Computed values

crystal; space group; system; method; remark; result
alpha-Ti; P63/mmc; Ta on Ti's site next to a vacancy of Ti, in the lowest form on its migration path; PBEsol; "a rival form or path lies close; this method missed its lab check"; V_rel -5.7 Å3
pristine InAs(110); -; etch step CH3F(g) → CH3 (on 1 As) + F (on 1 In) (CH3F breaking its C-F bond), 1.57 nm² cell; r²SCAN+rVV10; -; "zero-point energy term ΔZPE in the reaction barrier from the adsorbed state -0.04 eV; vibrational zero-point correction to the saddle-point energy relative to the infinitely separated reactants -0.01 eV; zero-point contribution to the adsorption energy of the reactant 0.02 eV; ΔZPE of reaction, from isolated reactants to product -0.02 eV"
amorphous 3:2:1 indium-gallium-zinc oxide; -; "O atom (neighbours In at 2.04 Å (which has 6 O), In at 2.07 Å (5 O), In at 2.12 Å (6 O); 2.58 Å from the defect) at an O vacancy (charge 0; the missing O was bonded to 3 In and 1 Ga; nearest metals Ga at 1.6 Å, In at 2.0 Å, In at 2.6 Å, In at 2.6 Å and In at 3.6 Å)"; r²SCAN ΔSCF; "not checked against measurements; a learned potential made the glass"; O 1s XPS binding energy shift vs. the mean over O atoms in the defect-free film -0.24 eV
4H-SiC; -; complex of a vacant C site and F at the C position, on the quasi-cubic site of C and the quasi-cubic site of C, net spin 0 μB at charge +3 and 1 μB at charge +2, in a metastable form at charge +3; r²SCAN; -; "total mass-weighted distortion ΔQ (+3/+2) 1.50 amu^½ Å; maximum ionic displacement between the +3 and +2 charge states 0.19 Å"
amorphous 2:1:2 indium-gallium-zinc oxide; -; "O atom (neighbours Ga at 1.89 Å (which has 5 O), Zn at 1.90 Å (4 O), Zn at 1.91 Å (5 O); 3.95 Å from the defect) at an O vacancy (charge 0; the missing O was bonded to 1 In and 3 Zn; nearest metals Zn at 1.5 Å, In at 1.9 Å, Zn at 2.3 Å, Zn at 2.5 Å and Zn at 3.7 Å), 1 eV broadening, energy scale calibrated to ZnO's measured peak"; r²SCAN with half a core hole; "not checked against measurements; a learned potential made the glass"; "O K-edge absorption cross section at the 1st of 5 peaks 1.07 Mb; maximum cross-section σ_max of O K-edge absorption peak 2 of 5 0.82 Mb; peak absorption cross section σ_peak at the oxygen K edge (3rd peak out of 5) 0.69 Mb; O K-edge NEXAFS peak height (absolute cross section, 4th of 5 peaks) 0.67 Mb; O K-edge NEXAFS peak height (absolute cross section, 5th of 5 peaks) 0.48 Mb"
GaAlAs2 (P-4m2) with Zn on 12.5% of the Al sites (1.4×10²¹ cm⁻³); -; ordered alloy, periodic array of neutral dopants, at the undoped r2SCAN lattice, no spin-orbit coupling; HSE06 on r²SCAN geometries; not checked against measurements; "EF depth below EV (undoped host in the RBA, same hole density p) 0.292 eV; rigid-band density of states at the Fermi level of the undoped host at the same hole concentration 7.4e+21 per eV per cm³"
substitutionally Cl-doped HfS2 (P-3m1, 5.56% of S sites, 1.7×10²¹ cm⁻³); -; bulk layered crystal, periodic array of neutral dopants, at the undoped r2SCAN+rVV10 lattice, no spin-orbit coupling; HSE06 on r²SCAN+rVV10 geometries; this method missed its lab check; calculated dopant-induced band-gap change ΔEg between host-derived band edges 0.089 eV
beta-Si3N4; -; complex of a vacant N site and Hf at the Si position, on the N site with 3 Si neighbours at a mean 1.74 Å, net spin 0 μB at charge -1 and 1 μB at charge -2, in a metastable form at charge -1; DD-r²SCAN + one-dimensional multiphonon theory with HSE06 coupling; "depends on where the coupling is taken; such values missed their lab check badly, and real capture can be far faster"; direct MPE electron capture cross section at room temperature (initial charge -1) 6.1e-21 cm²
zinc blende AlN with Sr on 4.17% of the cation sites and Si on 4.17% of the cation sites; -; stress-free, one quasi-random Al44Sr2Si2N48 cell; r²SCAN+rVV10; -; "Al effective coordination number 4.0; average length of bonds to Al 1.896 Å; Si effective coordination number 4.0; average length of bonds to Si 1.780 Å; Sr effective coordination number 4.0; average length of bonds to Sr 2.308 Å"
reaction 2 Ni(iPr-dad)2(g) + SiCl4(g) → Ni2Si(s) + 2 iPr-dad(g) + 6 C2H4(g) + 4 HCN(g) + 4 HCl(g); -; iPr-dad: 1,4-diisopropyl-1,4-diazabutadiene; r²SCAN+rVV10//rev-vdW-DF2; this method missed its lab check, putting depositions too far uphill; "electronic energy of reaction 14.62 eV; free energy change of the reaction at 200 °C, 1 bar of each gas 2.93 eV; free energy change of the reaction at 300 °C, 1 bar of each gas 0.77 eV; free energy change of the reaction at 400 °C, 1 bar of each gas -1.37 eV"
hydroxylated hexagonal La2O3(0001) (10.0 OH/nm²); -; "surface O atom (bonded to 2 La, and to Ta of the adsorbate; 0.1 Å above the adsorbate-free surface's top heavy atom) beside the adsorbed product of the step O-H* + Ta(NMe2)5 → O-Ta(NMe2)4* + HNMe2, coverage 0.83 per nm²"; r²SCAN ΔSCF on r²SCAN+rVV10 geometries; "its lab check passed, but had no case like this; one of several forms of this termination; the surface is metastable, as it has a lower form; the substrate's O line converged slowly; the product may have lower forms; a little less sure, as it converged slowly"; "oxygen 1s core-electron binding energy shift (ΔCEBE) from the same level in the substrate 0.76 eV; relaxation contribution to the O 1s chemical shift with respect to the substrate peak 0.13 eV"
bare Ru(0001); -; "band of the bend of CH bonded to two C and Ru (mixed with the C-C stretch of CH bonded to two C and Ru; the 3rd highest in wavenumber of 6 such; 3 modes per cell) at the reacting site after the step RuCp2 → C10H9Ru* + H* (RuCp2 dissociates at a C-H bond of a ring), 1.0 nm² cell"; PBEsol; "not checked against measurements; the product may have lower forms"; IR band intensity per simulation cell (electric field along the surface normal) 0.5 km/mol
As2Se3; C2/m; Ir at the As position, on the 4i site with 6 Se neighbours at a mean 2.68 Å; r²SCAN+rVV10 with HSE06 band edges; "a further charge may be stable; this method missed its lab check"; only stable charge state q 0.00 e
Ti2AlC; P63/mmc; interstitial Ir; RPBE on r²SCAN geometries; not checked against measurements; solution energy of Ir relative to bulk Ir -0.25 eV
amorphous phase of Rh50Ti50; -; melt-quenched, atoms at rest; LDA + Kubo-Greenwood on PBEsol geometries; "the same calculation in r2SCAN missed its lab check on glasses; a learned potential made the glass"; residual resistivity 176 μΩ-cm
wurtzite AlN; P63mc; Co on Al's site, charge +1, spin 5/2, about C3v symmetry, nucleus: Al with 4 N at 1.88 to 1.94 Å, 3.1 Å from the atom with the most spin, mean of 3 alike; HSE06; the isotropic part lacks core polarization; "smallest-magnitude principal value of the ²⁷Al hyperfine tensor 0.08 MHz; intermediate-magnitude principal value of the ²⁷Al hyperfine tensor 0.48 MHz; largest-magnitude principal component of A(²⁷Al) 2.92 MHz"
an O vacancy with added F near the interface of monoclinic HfO2(001) on amorphous SiO2; -; 0.6 Å into the amorphous SiO2 from interface 1; HSE06; "one site in one model; shallow levels aren't counted; includes a wider rearrangement of the stack; its depth differs with its charge"; "most stable charge state for EF at the valence band maximum of monoclinic HfO2 1 e; equilibrium charge state q for EF at the monoclinic HfO2 CBM -1 e"
amorphous indium gallium zinc oxide (In:Ga:Zn = 5:1:6 in atomic ratio) with interstitial hydrogen; -; mean over samples; r²SCAN + transition-state theory; "a learned potential made the glass; the activation energy is too high, to judge by measurements"; log10 of the effective defect diffusivity in cm²/s at 100 °C, Fermi level at the conduction band minimum, including trapping at charge -1 -15.5
breaking of the Si-N bond by OH⁻(aq) in SiN_x modeled as the cluster SiF3-NHSiH3; -; 1 further explicit water, etchant at 1 mol/L, associative path; B3LYP-D4/C-PCM; "this method missed its lab check; with so few waters the barrier may be far off; ωB97M-V's Si-N barriers are far below those from measured etch rates"; G(top) − G(bottom) at 25 °C for the two points that set the ωB97M-V barrier 72.3 kJ mol⁻¹
Si3Ge (P-4m2) with Tl on 1.04% of the Si sites (3.8×10²⁰ cm⁻³); -; ordered alloy, periodic array of neutral dopants, site beside 2 Si and 2 Ge, at the undoped r2SCAN lattice, site symmetry mm2, no spin-orbit coupling; r²SCAN; "not checked against measurements; another form is close in energy, and other methods may prefer it"; "valence-band shift ΔEv relative to the undoped crystal, aligned at the host cores 0.160 eV; fraction of spectral weight preserved at the valence band edge 76 %; proportion of the VBM wavefunction residing on Tl 7.2 %; doping-induced conduction band edge shift (aligned at the host cores) 0.022 eV; spectral weight PKm(k) of the conduction band edge state 98 %; Tl character of the CBM 0.4 %"
MgZn7Se8; F-43m; interstitial Cr, an ordered alloy; HSE06; "a lower state may be missing; this method missed its lab check on levels"; "ZPL position for electron capture by a center of charge +2 1.57 eV; reorganization energy for electron capture by the q = +2 defect 0.52 eV; emission peak energy for radiative electron capture in charge state +2 1.05 eV; free-to-bound emission linewidth at room temperature (electron capture in charge state +2) 0.40 eV"
isolated nickel adatom on the (111) surface of gold subjected to 1.5% tensile biaxial strain; -; -; PBEsol; the same calculation in r2SCAN+rVV10 missed its lab check on metal adatoms; Ead, free-atom reference (negative for exothermic adsorption) -3.622 eV
PtSSe-on-PtS2 bilayer, AbC BcA stacked, with the PtSSe layer ordered Se-Pt-S upward; -; sites lettered from the bottom, anions in capitals, strained to a common lattice; rev-vdW-DF2; "not checked against measurements; sensitive to the choice of valence shells"; "E − E(AbC AbC) 31.05 meV per unit cell; spacing of the atomic planes bounding the van der Waals gap 3.047 Å"
H-capped Si0.5Ge0.5(100)-(2×1) surface (one H per dimer atom) in which 4.9 H per nm² have been exchanged for Cl; -; recoil ejection of GeCl from the surface, kick along the outward normal to the group GeCl as a whole, which has 2 Ge-Si and 1 Ge-Ge bonds to the surface and whose Ge lies 2.10 Å below the highest atom, 1.22 nm² cell at 0 K, one trajectory after a recoil of 7.221 eV; r²SCAN molecular dynamics; -; max. displacement in the slab as the GeCl group gets clear 1.17 Å
non-crystalline In-Ga oxide of metal composition In:Ga = 2:1; -; "Ga atom (bonded to 4 O; 3.70 Å from the defect) at interstitial H (charge -1; as H on metal; nearest metals In at 1.9 Å, In at 2.3 Å, Ga at 3.0 Å, Ga at 3.1 Å and In at 3.2 Å)"; LAK on r²SCAN geometries; "such values missed their lab check; a learned potential made the glass; usually not the lowest form at this charge; the sign means little, as η is near 1"; ⁷¹Ga quadrupolar coupling constant C_Q -13.9 MHz
Si-C bond breaking by NH2O⁻ in the water-solvated Si(OSiH3)(OH)2-CH3 cluster model of a low-permittivity organosilicate; -; 3 further explicit waters, etchant at 1 mol/L, an alternative to the lowest path found, direct path with no adduct; PBE0-D3(BJ)/SMD//B3LYP-D4; this method missed its lab check; overall free-energy barrier ΔG‡ (25 °C, largest climb from the reactants or any earlier minimum) 153.6 kJ mol⁻¹
N2 as a molecular interstitial in an amorphous oxide with cation composition Ga:Zn = 1:1; -; charge 0, as an N2 molecule, with N bonded to Zn at 2.33 Å, and N bonded to no metal; r²SCAN; a learned potential made the glass; "d_N–N 1.095 Å; highest harmonic vibrational frequency of the defect atoms (host fixed) 2368 cm^-1; average Bader effective charge of the N in question -0.05 e"
hydroxylated monoclinic ZrO2(-111), with 4.5 bridging OH per nm²; -; F atom (bonded to Si) of intact adsorbed SiF4, coverage 0.75 per nm²; HSE06 ΔSCF on r²SCAN+rVV10 geometries; "its lab check passed, but had no case like this; a bond of the surface opens"; EB(F 1s) (adsorbate-free surface E_vac = 0, calibrated to one experimental line) 690.03 eV
TiO2 (anatase, 16 f.u.) with Ti partially replaced by 1 Lu and 1 Ta; -; lowest arrangement found, stress-free, space group Pm, the ideal anatase cell's axes a ≤ b; PBEsol; the same calculation in PBEsol on the r2SCAN+rVV10 structure missed its lab check; "ion-clamped dielectric constant in the a direction 6.48; ε∞ along b 6.47; cc component of the high-frequency dielectric tensor ε∞ 5.90"
RuCp2 adsorbed on bare amorphous HfO2; -; coverage 0.84 per nm², intact; HSE06-D3//r²SCAN+rVV10; "not checked against measurements; one small patch, and a learned potential made the glass"; adsorption energy (negative if bound) -1.27 eV
zircon-type ZrSiO4; -; interstitial Ta; r²SCAN with HSE06 band edges; "a lower state may be missing; spin-orbit coupling matters here, and is left out; less sure for a partly filled d or f shell; the carriers may be the host's own; a charge may not be stable; the host's gap may be too narrow"; "charge-state transition level (2−/3−) referenced to the VBM 5.96 eV; charge-state transition level (2−/3−) under the CBM 0.49 eV"
SiO2(101) (α-cristobalite, 4.9 single silanols/nm²); -; "reaction O-AlMe(OiPr)* + NH3 → O-AlMe(NH2)* + iPrOH (co-reactant's ligand exchange; following O-H* + AlMe2(OiPr) → O-AlMe(OiPr)* + CH4; the grafted Al is bonded to one O and one OH of the surface), 1.63 nm² cell"; rev-vdW-DF2//r²SCAN+rVV10; "not checked against measurements; includes a rearrangement of the surface"; reactant adsorption energy (negative if bound) -0.79 eV